Calculated properties

HSE06 run on α-aluminum(III) oxide, complex of Hf on the Al site and Si on the Al site (Hf_{Al}–Si_{Al}), charge -1, spin 1/2, about C3 symmetry, nucleus: Al with 6 O at 1.84 to 1.99 Å, 3.23 Å from the atom with the most spin, mean of 3 alike (remark: this charge is never the stable one; the isotropic part lacks core polarization) finished: ²⁷Al principal hyperfine constant A_ii (smallest in magnitude) = -2.74 MHz, ²⁷Al principal hyperfine constant A_ii (middle in magnitude) = -4.30 MHz, aluminum-27 A-tensor principal value with the largest magnitude = -4.41 MHz
HSE06 run on w-aluminium nitride, complex of Ti on the Al site and Y on the Al site (Ti_{Al}–Y_{Al}), charge -1, spin 1, about Cs symmetry, nucleus: Al with 4 N at 1.81 to 1.92 Å, 3.32 Å from the atom with the most spin, mean of 2 alike (remark: the isotropic part lacks core polarization) finished: ²⁷Al principal hyperfine constant A_ii (smallest in magnitude) = 8.11 MHz, ²⁷Al principal hyperfine constant A_ii (middle in magnitude) = 8.27 MHz, aluminum-27 A-tensor principal value with the largest magnitude = 10.1 MHz